{"compound": "pristine Mo(110)", "system": "C atom (bonded to 3 H and N; 2.8 Å above the adsorbate-free surface's top heavy atom; one of 4 alike) of intact adsorbed Sn(NMe2)4, surface coverage 0.89 nm⁻²", "method": "RPBE ΔSCF on r2SCAN+rVV10 geometries", "remark": "its lab check passed, but had no case like this; at best metastable, as a reacted form is lower", "core-level C 1s binding energy (from the Fermi level, calibrated to one measured line) [eV]": 285.27}
{"compound": "(0001) surface of ruthenium with every fcc hollow occupied by one hydrogen atom", "system": "C atom (in C6H12; bonded to 2 H and 2 C; one of 2 alike) of reacted 3-hexyne (turned into C6H11 (with H from the slab, on H and Ru)), surface coverage 0.99 nm⁻²", "method": "RPBE ΔSCF on r2SCAN+rVV10 geometries", "remark": "its lab check passed, but had no case like this; other products may be lower", "core-level C 1s binding energy (from the Fermi level, calibrated to one measured line) [eV]": 284.22}
{"compound": "SiO2(101) (α-cristobalite, OSiMe3: 2.4 nm⁻², OH: 2.4 nm⁻²)", "system": "surface C atom (bonded to 3 H, and to C of the adsorbate; 1.4 Å below the adsorbate-free surface's top heavy atom) beside reacted hexafluoroacetylacetone (enol) (turned into C6H5F6O2 (with CH3 from the slab, on Si)), surface coverage 0.61 nm⁻²", "method": "HSE06 ΔSCF on r2SCAN+rVV10 geometries", "remark": "its lab check passed, but had no case like this; one of several forms of this termination; other products may be lower", "core-level C 1s binding energy (from the vacuum level of the adsorbate-free surface, calibrated to one measured line) [eV]": 289.73}
{"compound": "a-Al2O3 (7.2 F/nm²)", "system": "C atom (bonded to 2 H, C and S) of intact adsorbed EtSH, surface coverage 0.90 nm⁻²", "method": "HSE06 ΔSCF on r2SCAN+rVV10 geometries", "remark": "its lab check passed, but had no case like this; one small patch, and a learned potential made the glass; the surface is metastable, as it has a lower form; a bond of the surface opens", "core-level C 1s binding energy (from the vacuum level of the adsorbate-free surface, calibrated to one measured line) [eV]": 292.28}
{"compound": "clean Si(100)-p(2×2) with buckled dimers", "system": "C atom (bonded to 3 H and C; one of 3 alike) of intact adsorbed tBuNH2, surface coverage 0.85 nm⁻²", "method": "PBEsol ΔSCF on r2SCAN+rVV10 geometries", "core-level C 1s binding energy (from the vacuum level of the adsorbate-free surface, calibrated to one measured line) [eV]": 290.18}
{"compound": "pristine Rh(111)", "system": "C atom (bonded to 3 H and Al, and to Rh of the surface) of intact adsorbed AlMeCl2, surface coverage 1.01 nm⁻²", "method": "r2SCAN ΔSCF on r2SCAN+rVV10 geometries", "remark": "its lab check passed, but had no case like this", "core-level C 1s binding energy (from the Fermi level, calibrated to one measured line) [eV]": 283.56}
{"compound": "Si0.5Ge0.5(100)(2×1) surface with one hydrogen atom bonded to each end of every dimer", "system": "C atom (in C12H15Ru; bonded to H and 2 C; one of 3 alike) of reacted (benzene)(1,3-cyclohexadiene)ruthenium (turned into C12H15Ru (with H from the slab, on Si)), surface coverage 0.82 nm⁻²", "method": "HSE06 ΔSCF on r2SCAN+rVV10 geometries", "remark": "its lab check passed, but had no case like this; one random arrangement of the alloy; other products may be lower; less sure, as electrons probably drifted into a level that the hole pulls down", "core-level C 1s binding energy (from the vacuum level of the adsorbate-free surface, calibrated to one measured line) [eV]": 289.60}
{"compound": "bare RuAl(110)", "system": "C atom (bonded to 3 H and C; one of 2 alike) of intact adsorbed HNEt2, coverage 1.00 per nm²", "method": "r2SCAN ΔSCF on r2SCAN+rVV10 geometries", "remark": "its lab check passed, but had no case like this", "core-level C 1s binding energy (from the Fermi level, calibrated to one measured line) [eV]": 284.94}
{"compound": "gaseous dichlorobis(cyclopentadienyl)titanium (TiCp2Cl2)", "system": "C atom (bonded to H, 2 C and Ti; one of 10 alike), free molecule", "method": "r2SCAN ΔSCF on r2SCAN+rVV10 geometries", "core-level C 1s binding energy (from the vacuum level, calibrated to one measured line) [eV]": 290.52, "core-level C 1s binding-energy shift (relative to C bonded to 4 H in gaseous CH4) [eV]": -0.32, "initial-state part of the C 1s shift (relative to C bonded to 4 H in gaseous CH4) [eV]": 1.42, "final-state (screening) part of the C 1s shift (relative to C bonded to 4 H in gaseous CH4) [eV]": -1.74}
{"compound": "amorphous InGaZnO4 with 6.9 OH groups/nm²", "system": "C atom (bonded to 2 H and C, and to Ga of the surface) of intact adsorbed C2H4, surface coverage 0.86 nm⁻²", "method": "PBEsol ΔSCF on r2SCAN+rVV10 geometries", "remark": "its lab check passed, but had no case like this; one small patch, and a learned potential made the glass; the surface is metastable, as it has a lower form; a bond of the surface opens", "core-level C 1s binding energy (from the vacuum level of the adsorbate-free surface, calibrated to one measured line) [eV]": 288.74}
{"compound": "pristine Ir(111)", "system": "C atom (bonded to N and 2 C, and to Ir of the surface; one of 2 alike) of intact adsorbed benzotriazole, surface coverage 0.98 nm⁻²", "method": "r2SCAN ΔSCF on r2SCAN+rVV10 geometries", "remark": "its lab check passed, but had no case like this", "core-level C 1s binding energy (from the Fermi level, calibrated to one measured line) [eV]": 285.29}
{"compound": "amorphous HfO2 with 6.7 OH groups/nm²", "system": "C atom (bonded to 3 H and N; one of 6 alike) of intact adsorbed ZrCp(NMe2)3, surface coverage 0.84 nm⁻²", "method": "PBEsol ΔSCF on r2SCAN+rVV10 geometries", "remark": "its lab check passed, but had no case like this; one small patch, and a learned potential made the glass; a bond of the surface opens", "core-level C 1s binding energy (from the vacuum level of the adsorbate-free surface, calibrated to one measured line) [eV]": 290.00}
{"compound": "pristine Cu(111)", "system": "C atom (bonded to O and W, and to Cu of the surface; one of 2 alike) of intact adsorbed W(CO)6, surface coverage 1.14 nm⁻²", "method": "PBEsol ΔSCF on r2SCAN+rVV10 geometries", "remark": "its lab check passed, but had no case like this; at best metastable, as a reacted form is lower", "core-level C 1s binding energy (from the Fermi level, calibrated to one measured line) [eV]": 286.04}
{"compound": "bare (001) surface of C54-TiSi2", "system": "C atom (in C8H21N2Si; bonded to 3 H and C; one of 6 alike) of reacted SiH2(NHtBu)2 (split into C8H21N2Si (on Si and Ti) and H (on Si)), surface coverage 0.64 nm⁻²", "method": "PBEsol ΔSCF on r2SCAN+rVV10 geometries", "remark": "its lab check passed, but had no case like this; the thin slab distorts; the surface is metastable, as it has a lower form; other products may be lower; the hole is probably overscreened in this small cell", "core-level C 1s binding energy (from the Fermi level, calibrated to one measured line) [eV]": 285.22}
{"compound": "pristine Al(111)", "system": "C atom (in C2H6N; bonded to 3 H and N; one of 2 alike) of the adsorbed product of the step Hf(NMe2)4 → Hf(NMe2)3* + NMe2*, surface coverage 0.91 nm⁻²", "method": "RPBE ΔSCF on r2SCAN+rVV10 geometries", "remark": "its lab check passed, but had no case like this; the product may have lower forms", "core-level C 1s binding energy (from the Fermi level, calibrated to one measured line) [eV]": 285.60}
{"compound": "pristine Ta(110)", "system": "C atom (in C2H3O; bonded to 3 H and C) of reacted acetic acid (split into C2H3O (on Ta) and OH (on Ta)), surface coverage 0.81 nm⁻²", "method": "PBEsol ΔSCF on r2SCAN+rVV10 geometries", "remark": "other products may be lower", "core-level C 1s binding energy (from the Fermi level, calibrated to one measured line) [eV]": 284.76}